At the r2SCAN+rVV10 level, GaAl₂MoTe₆ (C2) shows a volume of 30.7 Å³ per atom.

At the DFT-r2SCAN level, the Nb₄O₅(010) surface (Cmmm) shows a surface energy of 0.69 J/m².

At the DFT-r2SCAN level, FeSi₃ (Pbam) shows an energy of formation of -0.13 eV per atom.

At the DFT-r2SCAN level, Ba₃RuO₅ (P4/mmm) shows a largest atomic moment of 0.67 μB, a magnetisation of 0.00 T and a lead of parallel spins over the best other order of -95 meV per magnetic atom.